LaGa₃Al₄O₁₂ in Cm, monoclinic | DFT-HSE06 (remark: doubtful: the cell and its end members may not have kept one structure) | ΔH_mix relative to LaAlO₃ (P21/m) and GaAlO₃ (P21/m) 87.50 meV/atom
La3GaAl4O12 in Cm | MACE-MPA-0+D3(BJ) (machine-learned potential) (remark: doubtful: the cell and its end members may not have kept one structure) | ΔH_mix relative to LaAlO₃ (P21/m) and GaAlO₃ (P21/m) 34.37 meV/atom